First-principles data

Task: estimate the LDA result for CaLa2Ga3 (P4/mmm).
Answer: volume 24 Å³ per atom

Task: estimate the vdW-DF2 result for tetragonal ordered CdS0.75Te0.25 (No. 115) (remark: without LO-TO splitting).
Answer: highest zone-center phonon frequency 244 cm⁻¹